Simulation summary

When a Zn atom (bonded to 5 O; 3.41 Å from the defect) at an O vacancy (charge +2; the missing O was bonded to 1 In, 1 Ga and 2 Zn; nearest metals In at 2.3 Å, Zn at 2.4 Å, Zn at 2.5 Å, Ga at 2.8 Å and Zn at 3.4 Å) in low-density amorphous InGaZnO4 (5.24 g/cm³) is calculated with r2SCAN meta-GGA (remark: not checked against measurements; a learned potential made the glass; without the cell's charged background, about 0.2 eV higher per unit of positive charge; with the core hole its sign may differ), the initial-state Zn 1s core-level binding energy shift relative to the Zn average in the defect-free film is 0.37 eV and the initial-state ΔBE(Zn 1s) vs. the same atom without the defect is 0.42 eV.
When a Zn atom (bonded to 4 O; to 5 O without the defect; 3.37 Å from the defect) at interstitial H (charge +1; as a hydroxyl; nearest metals Zn at 2.2 Å, Zn at 2.3 Å, In at 2.7 Å, In at 2.8 Å and Zn at 2.9 Å) in amorphous indium-zinc oxide (1:3 In:Zn) is calculated with r2SCAN meta-GGA (remark: not checked against measurements; a learned potential made the glass; without the cell's charged background, about 0.2 eV higher per unit of positive charge; with the core hole its sign may differ), the initial-state Zn 1s core-level binding energy shift relative to the Zn average in the defect-free film is 0.47 eV and the initial-state ΔBE(Zn 1s) vs. the same atom without the defect is 0.20 eV.
We ran r2SCAN meta-GGA on a Zn atom (bonded to 4 O; 2.75 Å from the defect) at interstitial H (charge +1; as a hydroxyl; nearest metals In at 2.5 Å, Zn at 2.5 Å, In at 2.7 Å, In at 2.7 Å and Zn at 2.7 Å) in amorphous multicomponent oxide with In, Ga and Zn cations in a mole ratio of 1:1:2 (remark: not checked against measurements; a learned potential made the glass; without the cell's charged background, about 0.2 eV higher per unit of positive charge; with the core hole its sign may differ) and found that its initial-state Zn 1s core-level binding energy shift relative to the Zn average in the defect-free film is -0.05 eV and its initial-state ΔBE(Zn 1s) vs. the same atom without the defect is 0.15 eV.
We ran r2SCAN meta-GGA on a Zn atom (neighbours O at 1.93, 1.99 and 2.17 Å; H at 1.60 Å; nearest metal Ga at 2.82 Å; 1.6 Å from the defect) at an O vacancy holding one H (charge -1; as H on metal; the missing O was bonded to 2 In, 1 Ga and 1 Zn; nearest metals Zn at 1.9 Å, In at 2.0 Å, In at 2.5 Å, Ga at 2.6 Å and Zn at 3.2 Å) in amorphous In-Ga-Zn oxide (In:Ga:Zn = 2:1:2) (remark: not checked against measurements; a learned potential made the glass; metals trap two of the electrons, and in HSE06 such forms are almost never as stable as charge +1; without the cell's charged background, about 0.2 eV higher per unit of positive charge; with the core hole its sign may differ) and found that its initial-state Zn 1s core-level binding energy shift relative to the Zn average in the defect-free film is 0.96 eV and its initial-state ΔBE(Zn 1s) vs. the same atom without the defect is 0.56 eV.
When a Zn atom (bonded to 4 O; 3.84 Å from the defect) at an O vacancy holding two H (charge 0; as two H on metals; the missing O was bonded to 2 In and 1 Ga; nearest metals Ga at 1.8 Å, In at 2.1 Å, Zn at 3.0 Å, In at 3.2 Å and Zn at 3.4 Å) in amorphous multicomponent oxide with In, Ga and Zn cations in a mole ratio of 5:1:6 is calculated with r2SCAN meta-GGA (remark: not checked against measurements; a learned potential made the glass; includes a lasting rearrangement of the glass; with the core hole its sign may differ), the initial-state Zn 1s core-level binding energy shift relative to the Zn average in the defect-free film is -0.23 eV and the initial-state ΔBE(Zn 1s) vs. the same atom without the defect is -0.08 eV.
When a Zn atom (neighbours O at 1.94, 1.96, 2.11 and 2.18 Å; H at 1.78 Å; nearest metal Ga at 3.00 Å; 1.77 Å from the defect) at an O vacancy holding one H (charge +1; as H on metal; the missing O was bonded to 2 In, 1 Ga and 1 Zn; nearest metals Zn at 1.8 Å, In at 2.0 Å, In at 2.1 Å, Ga at 2.8 Å and Ga at 3.5 Å) in amorphous multicomponent oxide with In, Ga and Zn cations in a mole ratio of 3:1:2 is calculated with r2SCAN meta-GGA (remark: not checked against measurements; a learned potential made the glass; without the cell's charged background, about 0.2 eV higher per unit of positive charge; with the core hole its sign may differ), the initial-state Zn 1s core-level binding energy shift relative to the Zn average in the defect-free film is 0.22 eV and the initial-state ΔBE(Zn 1s) vs. the same atom without the defect is 0.26 eV.
We ran r2SCAN meta-GGA on a Zn atom (bonded to 4 O; 2.73 Å from the defect) at interstitial H (charge +1; as a hydroxyl; nearest metals Zn at 2.3 Å, Zn at 2.4 Å, Zn at 2.5 Å, Zn at 2.7 Å and Zn at 3.0 Å) in amorphous gallium-zinc oxide (1:5 Ga:Zn) (remark: not checked against measurements; a learned potential made the glass; without the cell's charged background, about 0.2 eV higher per unit of positive charge; with the core hole its sign may differ) and found that its initial-state Zn 1s core-level binding energy shift relative to the Zn average in the defect-free film is 0.08 eV and its initial-state ΔBE(Zn 1s) vs. the same atom without the defect is 0.17 eV.
We ran r2SCAN meta-GGA on a Zn atom (bonded to 3 O; to 4 O without the defect; 2.62 Å from the defect) at an O vacancy (charge +2; the missing O was bonded to 4 Zn; nearest metals Zn at 2.1 Å, Zn at 2.5 Å, Zn at 2.6 Å, Zn at 2.7 Å and Zn at 3.7 Å) in amorphous indium-zinc oxide (1:5 In:Zn) (remark: not checked against measurements; a learned potential made the glass; includes a lasting rearrangement of the glass; without the cell's charged background, about 0.2 eV higher per unit of positive charge; with the core hole its sign may differ) and found that its initial-state Zn 1s core-level binding energy shift relative to the Zn average in the defect-free film is 1.03 eV and its initial-state ΔBE(Zn 1s) vs. the same atom without the defect is 0.75 eV.
When a Zn atom (bonded to 5 O; 3.30 Å from the defect) at an O vacancy holding one H (charge +1; as H on metal; the missing O was bonded to 4 In; nearest metals In at 2.1 Å, In at 2.2 Å, In at 2.2 Å, In at 2.4 Å and Zn at 3.5 Å) in amorphous indium-zinc oxide (1:1 In:Zn) is calculated with r2SCAN meta-GGA (remark: not checked against measurements; a learned potential made the glass; without the cell's charged background, about 0.2 eV higher per unit of positive charge; with the core hole its sign may differ), the initial-state Zn 1s core-level binding energy shift relative to the Zn average in the defect-free film is -0.29 eV and the initial-state ΔBE(Zn 1s) vs. the same atom without the defect is -0.06 eV.
When a Zn atom (bonded to 4 O; 3.54 Å from the defect) at an O vacancy (charge +2; the missing O was bonded to 2 In, 1 Ga and 1 Zn; nearest metals In at 1.9 Å, Zn at 2.0 Å, Ga at 2.4 Å, In at 2.6 Å and Zn at 3.2 Å) in amorphous In-Ga-Zn oxide (In:Ga:Zn = 1:1:4) is calculated with r2SCAN meta-GGA (remark: not checked against measurements; a learned potential made the glass; without the cell's charged background, about 0.2 eV higher per unit of positive charge; with the core hole its sign may differ), the initial-state Zn 1s core-level binding energy shift relative to the Zn average in the defect-free film is -0.04 eV and the initial-state ΔBE(Zn 1s) vs. the same atom without the defect is 0.01 eV.
We ran r2SCAN meta-GGA on a Zn atom (bonded to 4 O and 1 H; to 5 O without the defect; 2.05 Å from the defect) at an O vacancy holding one H (charge +1; as H on metal; the missing O was bonded to 2 Ga and 2 Zn; nearest metals Ga at 1.8 Å, Ga at 2.3 Å, Zn at 2.3 Å, Zn at 2.5 Å and Zn at 3.2 Å) in amorphous multicomponent oxide with In, Ga and Zn cations in a mole ratio of 1:3:6 (remark: not checked against measurements; a learned potential made the glass; without the cell's charged background, about 0.2 eV higher per unit of positive charge; with the core hole its sign may differ) and found that its initial-state Zn 1s core-level binding energy shift relative to the Zn average in the defect-free film is 0.70 eV and its initial-state ΔBE(Zn 1s) vs. the same atom without the defect is 0.44 eV.
We ran r2SCAN meta-GGA on a Zn atom (bonded to 4 O; 3.58 Å from the defect) at an O vacancy (charge 0; the missing O was bonded to 2 Ga and 2 Zn; nearest metals Ga at 1.4 Å, Ga at 1.6 Å, Zn at 2.1 Å, Zn at 2.6 Å and Ga at 3.4 Å) in amorphous Ga-Zn oxide (Ga:Zn = 2:1) (remark: not checked against measurements; a learned potential made the glass; with the core hole its sign may differ) and found that its initial-state Zn 1s core-level binding energy shift relative to the Zn average in the defect-free film is -0.39 eV and its initial-state ΔBE(Zn 1s) vs. the same atom without the defect is 0.03 eV.